First-principles data

## CH3OH adsorbed on Mo(110) precovered with 8.9 Cl per nm², 1.12 nm² cell
rev-vdW-DF2 results
remark: this method missed its lab check on clean surfaces; it binds differently on the clean surface
change in E_ads with respect to the pristine surface (positive = less strongly bound): 0.64 eV

## H2O adsorbed on Ir(111) precovered with 1.9 (EtCp) per nm², 1.61 nm² cell
optB88-vdW//rev-vdW-DF2 results
remark: the same calculation in rev-vdW-DF2 missed its lab check on clean surfaces; the clean surface's cell may differ in width; it binds differently on the clean surface
change in E_ads with respect to the pristine surface (positive = less strongly bound): -0.02 eV

## Si3H8 on Si-terminated TaSi2(10-12) with a preadsorbed CH3O density of 7.9 × 10¹⁴ cm⁻², 1.53 nm² cell
optB88-vdW//rev-vdW-DF2 results
remark: the same calculation in rev-vdW-DF2 missed its lab check on clean surfaces; the surface itself rearranges; the layer rearranges into a lower form than its reference; an adsorbed state may be short-lived; it may split as it lands; the layer has a lower arrangement that the search missed; the search may have missed a lower arrangement of the layer; may include a further rebuilding of the surface; the clean surface was searched harder than the layer; it binds differently on the clean surface
change in E_ads with respect to the pristine surface (positive = less strongly bound): 0.48 eV